Calculated properties

We ran DFT-r2SCAN on an O atom (bonded to 2 Ga and 2 Zn; 2.63 Å from the defect) at an O vacancy (charge +2; the missing O was bonded to 1 In, 1 Ga and 2 Zn; nearest metals Zn at 1.9 Å, Ga at 2.4 Å, Zn at 2.5 Å, In at 2.6 Å and Ga at 3.4 Å) in amorphous-phase InGaZnO4 (remark: not checked against measurements; a learned potential made the glass; includes a lasting rearrangement of the glass; without the cell's charged background, about 0.2 eV higher per unit of positive charge; with the core hole its sign may differ) and found that its initial-state O 1s binding-energy shift (relative to its element's mean in the defect-free film) is 0.43 eV and its initial-state O 1s binding-energy shift (relative to the same atom without the defect) is 0.42 eV.